Simulation summary

Q: What does r²SCAN give for a suspended (001)-oriented film, 2.93 nm in thickness, of tantalum arsenide (space group I4₁md, No. 109) (20 atomic layers, unlike faces with the top one Ta-terminated) (remark: this method missed its lab check on elements' work functions; magnetic here, unlike the bulk, perhaps spuriously)?
A: The average work function of the top and bottom surfaces is 4.65 eV.

Task: estimate the PBEsol on rescaled r2SCAN geometries result for a free-standing 0.44 nm diameter [111] nanowire of OsSi (space group Pm-3m) (6 atoms per repeat, as Os3Si3) (remark: this method missed its lab check on elements' work functions).
Answer: work function Φ 4.63 eV

Q: What does r²SCAN give for a free-standing 0.98 nm diameter [2-1-10] nanowire of Pt2Al3 (space group P-3m1) (20 atoms per repeat, as Al12Pt8) (remark: this method missed its lab check on elements' work functions; partly reconstructed from the ideal cut)?
A: The work function Φ is 4.36 eV.

Task: estimate the rev-vdW-DF2//r2SCAN+rVV10 result for H-covered Rh(100) at a coverage of 7.0 H atoms/nm², starting from the clean surface (1.15 nm² cell) (remark: r2SCAN+rVV10 missed its lab check on level shifts).
Answer: Φ 5.60 eV and work-function difference, modified minus unmodified surface 0.22 eV

Task: estimate the r²SCAN result for a suspended (101̄0)-oriented film, 0.46 nm in thickness, of Al₃Ir (space group P6₃/mmc, No. 194) (4 atomic layers, both faces Al-terminated) (remark: this method missed its lab check on elements' work functions; partly reconstructed from the ideal cut).
Answer: work function Φ 4.44 eV

Q: What does r2SCAN+rVV10 give for S-covered Al(100) at a coverage of 18.9 S atoms/nm², starting from the clean surface (1.27 nm² cell) (remark: a rebuilt layer, which a real surface needn't reach; this method missed its lab check on level shifts)?
A: The Φ is 4.71 eV and the work-function difference, modified minus unmodified surface is 0.29 eV.

Q: What does RPBE on rescaled r2SCAN geometries give for a free-standing wire, 1.36 nm across and running along [110], of ScAl (space group Pm3̄m, No. 221) (36 atoms per repeat, as Al18Sc18) (remark: this method missed its lab check on elements' work functions)?
A: The work function Φ is 3.43 eV.

Task: estimate the rev-vdW-DF2 result for an adlayer of atomic Al on Al/Cu-terminated θ-CuAl2(101) (1.41 nm² cell) (remark: at best metastable in rev-vdW-DF2).
Answer: work function at a coverage of 17.1 per nm² 4.14 eV and q_Bader per adsorbate (average, 17.1 nm⁻²) 0.11 e

Task: estimate the r²SCAN result for a suspended (100)-oriented film, 1.1 nm in thickness, of cobalt monosilicide (space group P2₁3, No. 198) (20 atomic layers, both faces Co/Si-terminated and cut 0.87 Å above the next Co/Si layer, with 5.2 Cl atoms/nm² adsorbed in an ordered layer on the top face) (remark: this method missed its lab check on elements' work functions; magnetic here, unlike the bulk, perhaps spuriously).
Answer: average work function of the top and bottom surfaces 4.93 eV

Q: What does rev-vdW-DF2//r2SCAN+rVV10 give for F-covered Ir(100) at a coverage of 0.9 F atoms/nm², starting from the clean surface (1.18 nm² cell) (remark: r2SCAN+rVV10 missed its lab check on level shifts)?
A: The Φ is 5.89 eV and the work-function difference, modified minus unmodified surface is 0.09 eV.

Q: What does rev-vdW-DF2//r2SCAN+rVV10 give for a rearranged form of bare C54-TiSi2(001), after adsorbing 15.3 S per nm² (1.57 nm² cell) (remark: a rebuilt layer, which a real surface needn't reach)?
A: The Φ is 5.10 eV and the work-function difference, modified minus unmodified surface is 0.51 eV.

Task: estimate the r²SCAN result for a suspended (001)-oriented film, 1.11 nm in thickness, of nickel monosilicide (space group Pnma, No. 62) (16 atomic layers, both faces Si-terminated and cut 0.59 Å above the next Ni layer, with 5.9 N atoms/nm² adsorbed in an ordered layer on the top face) (remark: this method missed its lab check on elements' work functions).
Answer: average work function of the top and bottom surfaces 4.65 eV

Task: estimate the RPBE on rescaled r2SCAN geometries result for a free-standing wire, 0.44 nm across and running along [100], of tantalum carbide (space group Fm3̄m, No. 225) (6 atoms per repeat, as Ta3C3) (remark: this method missed its lab check on elements' work functions).
Answer: work function Φ 3.72 eV

Q: What does rev-vdW-DF2 give for atomic ruthenium adsorbed as a layer on Al/Ru-terminated RuAl(110) (1.01 nm² cell)?
A: The work function at a coverage of 1.0 per nm² is 4.67 eV, the q_Bader per adsorbate (average, 1.0 nm⁻²) is -0.73 e, the work function at a coverage of 15.8 per nm² is 5.31 eV, the q_Bader per adsorbate (average, 15.8 nm⁻²) is -0.27 e, the work function at a coverage of 16.8 per nm² is 5.03 eV and the q_Bader per adsorbate (average, 16.8 nm⁻²) is -0.25 e.